Computed values

crystal  system  theory  remark  result
reaction Al(CH3)I* → Al(CH3)* + I* on Al-terminated D023-ZrAl3(110)  -  optB88-vdW//rev-vdW-DF2  the same calculation in rev-vdW-DF2 missed its lab check; no saddle was found on the path; the top lies below the separated reactants or products  barrier along the proposed path, relative to the adsorbed reactant -0.05 eV
reaction MoCp2Cl2* → MoCpCl2* + (Cp)* on Mo(110) precovered with 5.7 CH3 per nm²  in-plane cell area 1.75 nm²  RPBE//rev-vdW-DF2  an adsorbed state may be short-lived; no saddle, and the path may rise further; the reactant is unbound in this method, so this means little  barrier along the proposed path, relative to the adsorbed reactant 0.20 eV
cleavage of the Al–EtCp bond in adsorbed Al(N(CH3)2)2(EtCp) to give Al(N(CH3)2)2* + EtCp* on NiAl(100), Al-terminated  -  optB88-vdW//rev-vdW-DF2  the same calculation in rev-vdW-DF2 missed its lab check; an adsorbate's ring lies on the surface, and has nearly left its metal; the barrier may be far too high, as the path may not begin at the reactant's lowest pose; an earlier saddle may be higher; no saddle was found on the path  barrier along the proposed path, relative to the adsorbed reactant 0.56 eV
reaction Si2Cl6* → 2 SiCl3* on Ni/Si-terminated NiSi(111) precovered with 1.9 (EtCp) per nm²  in-plane cell area 1.54 nm²  RPBE//rev-vdW-DF2  a lower path, on which other bonds change too, may exist; no saddle, and the path may rise further; the reactant is unbound in this method, so this means little  barrier along the proposed path, relative to the adsorbed reactant 2.15 eV
reaction Ti(N(CH3)2)2Cl2* → Ti(N(CH3)2)2Cl* + Cl* on Si-terminated C49-TiSi2(021) (axes a < c < b)  -  r2SCAN+rVV10//rev-vdW-DF2  the same calculation in rev-vdW-DF2 missed its lab check; no saddle, as the path falls straight to the products  barrier along the proposed path, relative to the adsorbed reactant 0.03 eV; E_max of the proposed path vs. gas-phase reactant -1.86 eV